Computed values

Formula; Space group; Functional; Absorption of a small sphere in water (400 to 700 nm) [μm²/μm³]; Absorption of a small sphere in water (700 to 1350 nm) [μm²/μm³]
Mg₄ZrPt₁₅; P4/mmm; r²SCAN; 11; 4.6
TiTa5C4; C2/m; r²SCAN; 12; 4.5
La3NiPd2; P21/m; r²SCAN; 18; 5.9
MgNiPdZn; F4̄3m; r²SCAN; 24; 5.8
Mg2NiRh; P4/mmm; r²SCAN; 25; 4.8
Y₆Cu₂Al; Immm; r²SCAN; 22; 5.3
SmTl; Pm-3m; r²SCAN; 16; 3.7
Y₅Au₄In; P4/mmm; r²SCAN; 23; 7.9
Ca₂Pt₄Si₃Sb; P4̄m2; r²SCAN; 28; 4.7
Ti₂NbIr₅; Pbam; r²SCAN; 7.5; 3.3
La₂Au₃GaGe₄; P4̄m2; r²SCAN; 14; 4.7
Mg₆InGa; P4/mmm; r²SCAN; 7.7; 1.9